First-principles data

With DFT-r2SCAN, we obtain for TiV2Si2C5 (P3m1) a density of 3.915 g/cm³, a mean distance to the nearest neighbour of 1.918 Å, a lattice constant a of 3.149 Å, a lattice constant c of 13.13 Å and a mean distance from the V site to its 4 nearest neighbours of 1.947 Å.